Computed values

Q: What does DFT (r2SCAN) give for the Zr<sub>5</sub>N<sub>2</sub> (112) surface [#15] (remark: on (112), next to Zr)?
A: The H<sub>2</sub>O dissociated-state energy with the fragments next to each other (r2SCAN meta-GGA) is -3.43 eV.

Task: estimate the r2SCAN+rVV10 result for the orthorhombic ZnSb (001) surface.
Answer: ionization energy 4.69 eV